Calculated properties

stepped Si(001)-(2×1) with nonrebonded SB steps, H-terminated except at the reaction site, reaction PH2* + H* → PH* + H2(g) (elimination from an adsorbed fragment; the group's H leaves with the other site's H, and its P atom bonds to that site) at two neighbouring atoms of a step's edge (Si-PH2 and Si-H), lateral cell area of 4.73 nm² by rev-vdW-DF2//r²SCAN+rVV10 (remark: not checked against measurements) → activation barrier 2.16 eV, activation energy of the reverse reaction starting from the adsorbed products 1.19 eV
OH-terminated m-HfO2(-111) (terminal OH: 2.3 nm⁻², bridging OH: 2.3 nm⁻²), O atom (bonded to H and O; donating an H bond to O) of intact adsorbed H2O2, θ = 0.76 nm⁻² by r²SCAN+rVV10 → O–H bond length 0.98 angstrom, bonded O–O distance 1.45 angstrom, length of the hydrogen bond donated to oxygen, measured between H and the acceptor 1.99 angstrom, vertical position with respect to the top non-H surface atom prior to adsorption 1.1 angstrom
gas-phase negative ion formation via e⁻ + TaClBr4 → TaClBr3⁻ + Br by r²SCAN-D4//ωB97X-D3(BJ) (remark: not checked against measurements) → 0 K thermochemical threshold energy 1.12 eV
gaseous SH(OMe), name: hydrido(methoxo)sulfur by r²SCAN-D4//ωB97X-D3(BJ) (remark: not checked against measurements) → vertical ionisation energy (VIE) 9.40 eV, IP_ad 8.65 eV, adiabatic electron affinity EA_ad 0.57 eV, anion VDE 2.32 eV
the gas-phase abstraction Cu(iPr-amd) + OH → Cu(CH3CH(CH2)NC(CH3)NCH(CH3)CH3) + H2O, iPr-amd: N,N'-diisopropylacetamidinate by PBE0-D3(BJ)//ωB97X-D3(BJ) (remark: the same calculation in ωB97M-V missed its lab check on transition metals' reaction enthalpies) → reaction enthalpy ΔHr (298 K) -103.0 kJ/mol
CH3N(C)CH2CN(CH2)CH3 adsorbed on Ni(111) by rev-vdW-DF2 → adsorbate net charge from Bader charge analysis -0.62 e, adsorption-induced work function change at a coverage of one adsorbate per 0.85 nm² -1.75 eV, largest harmonic frequency of the adsorbed species 3036 cm⁻¹
the second intermediate in the aqueous cleavage of the Al-N bond of Al(OH)2(H2O)-NHAl(OH)2(H2O) (a cluster model of AlN) by HF2⁻ with NH4⁺, 3 further explicit waters, etchant at 1 mol/L, its parts already together, a path on which the metal first binds the new group; at this point: with the bond whole and a new group other than water on the metal by ωB97M-V/SMD//B3LYP-D4 → Wiberg bond index (WBI) for the Al-N bond to the departing group 0.38, intrinsic atomic orbital (IAO) charge on the Al center 1.46 e, IAO partial charge of the leaving nitrogen atom -1.04 e
one Sn atom on free-standing pristine monolayer 1T-PtSe2, at the transition state for passing through by r²SCAN+rVV10 → E_def(sheet) 6.32 eV
AlN(10-10), with one OH on each top Al and one H on each top N by r²SCAN+rVV10 (remark: the surface is metastable, as it has a lower form; a thin slab's edges, which may be those of its other face) → valence-band maximum (VBM) referenced to the vacuum level -6.92 eV, CBM vs. vacuum -1.83 eV
TiSi2 (space group Fddd), randomly placed Si atoms on Ti sites, 6.2 per 100 lattice sites, or 19% of the Ti sites by GGA-PBEsol (remark: many defects may have changed form on relaxing) → atomic RMSD from ideal lattice sites 0.22 angstrom, largest principal strain against the perfect crystal at equal volume (in any cell, uncertain by up to 2 points) 1.7 %
reaction Mo(PF3)6(g) + 9 H2(g) + 6 NH3(g) → Mo(s) + 3 N2(g) + 6 PH3(g) + 18 HF(g) by ωB97M(2) with measured sublimation enthalpies (remark: the same calculation in ωB97M-V missed its lab check) → ΔH(298 K) of reaction 14.55 eV
aqueous conversion of [Ti(C4H5NO4)(OH)2(H2O)] (distorted octahedral, singlet, ligand bound by 1 amine N and 2 carboxyl O) to [TiO(C4H5NO4)(H2O)3] (pentagonal bipyramidal, singlet, ligand bound by 1 amine N and 2 carboxyl O), balanced by liquid water; ligand, in any protonation state: iminodiacetate by ωB97M-V/SMD//B3LYP-D4 with no outer waters (remark: not checked against measurements) → ΔG° at 25 °C 14.0 kJ/mol
amorphous In-Ga-Zn-O (In:Ga:Zn = 3:1:1), In atom (bonded to 6 O; to 5 O without the defect; 2.80 Å from the defect) at interstitial H (charge -1; as a hydroxyl; nearest metals In at 2.7 Å, In at 2.8 Å, In at 2.9 Å, In at 3.0 Å and Zn at 3.1 Å) by r²SCAN (remark: such values missed their lab check, which had only other elements; a learned potential made the glass; metals trap two of the electrons, and in HSE06 such forms are almost never as stable as charge +1; includes a lasting rearrangement of the glass; the sign means little, as η is near 1) → ¹¹⁵In nuclear quadrupole coupling constant (C_Q) 169 MHz, electric field gradient asymmetry parameter 0.94
clean (0001) facet of Co, reaction Ru(tmm)(CO)3 → Ru(tmm)(CO)2* + CO* (Ru(tmm)(CO)3 = tricarbonyl(trimethylenemethane)ruthenium) at a full inhibitor layer of 3-hexyne (bound by hexyne → C6H9* + ½ H2; 3.4 per nm²), at a gas pressure of 10 Pa, in a 1.47 nm² simulation cell by transition-state theory on optB88-vdW//r²SCAN+rVV10 (remark: not checked against measurements; from a constrained structure, not a true saddle; the top may be a constrained point on the way into the layer; with estimated vibrations) → log10 of the site-normalized net reaction rate in s⁻¹ at 150 °C, with competing channels neglected -23.7, log10 of the site-normalized net reaction rate in s⁻¹ at 250 °C, with competing channels neglected -19.7, log10 of the site-normalized net reaction rate in s⁻¹ at 350 °C, with competing channels neglected -16.8
hexagonal boron nitride, H interstitial defect, at the measured lattice, charge 0, spin 1/2, about C3v symmetry, nucleus: B with 3 N at 1.44 to 1.45 Å, 2.43 Å from the atom with the most spin, mean of 3 alike by HSE (remark: this charge is never the stable one; in a test radical the isotropic part was over 25% off the all-electron value) → principal ¹¹B hyperfine coupling constant of smallest magnitude 0.97 MHz, intermediate-magnitude principal value of A(¹¹B) -1.91 MHz, ¹¹B hyperfine tensor eigenvalue of largest magnitude -2.84 MHz, core-polarization correction to the ¹¹B Fermi-contact hyperfine coupling -0.21 MHz
reaction Hdmap* → dmap* + H* on Al-terminated θ-CuAl2(001), Hdmap: 1-dimethylamino-2-propanol, dmap: 1-dimethylamino-2-propoxide by rev-vdW-DF2 (remark: this method missed its lab check) → activation energy from the adsorbed reactant 0.24 eV, transition-state energy referenced to the vapor-phase reactant -1.03 eV